Calculated properties

TbNaS₂ (R3̄m) | PBE0-1/3 | total magnetic moment per atom: 1.50 μ_B/atom
Heusler AlCo₂Nb (Fm3̄m) | PET-OMat-S (machine-learned potential) | volume per atom: 13.3 Å³/atom
Fe2CoB2 (Immm), at 10 GPa | PBEsol+DMFT | calculated E_gap: 0.00 eV
Al₄Co₆Rh₃Ag₃ (Cm) | vdW-DF2 (remark: doubtful: it includes the strain energy of another functional's geometry) | E_form: -0.05 eV/atom
SnInAl₂Cu₂Sc₂ (Cmmm), (100) in-plane biaxial strain of +2.25% | mBEEF | mean density of states in a window of roughly ±0.2 eV centred on EF: 0.424 states/eV per atom
ZnTi₄SiC₂ (P6̄m2) | HSE06 | mean density of states in a window of roughly ±0.2 eV centred on EF: 0.317 states/eV per atom
VTeS (P2/m), ferromagnetic | r²SCAN | mean density of states in a window of roughly ±0.4 eV centred on EF: 0.522 states/eV per atom | spin polarization near the Fermi level: 67.34 % | maximum atom-resolved spin moment: 1.427 μ_B
Bi₂Sr₄O (I4/mmm) | mBEEF | volume per atom: 32.1 Å³/atom
Ni₂Pt₃Fe₂ (C2/m) | HSE06 (remark: doubtful) | volume per atom: 13.7 Å³/atom
Zr2CoNiSb2 (P-4m2) | PBEsol | bulk modulus B: 143 GPa
L12 YPt3 (Pm-3m) | r²SCAN | mean density of states in a window of roughly ±0.2 eV centred on EF: 0.702 states/eV per atom
Hf₆NO (P3̄) | MACE-MPA-0 (machine-learned potential) | G_Hill: 66.53 GPa | E_VRH: 176.3 GPa | highest Gamma-point phonon wavenumber of the calculated cell: 479.9 cm⁻¹ | E − E(R3̄ ordering): -2.189 meV/atom | ν (Hill average): 0.325 | longitudinal sound speed in the polycrystalline material: 4.402 km/s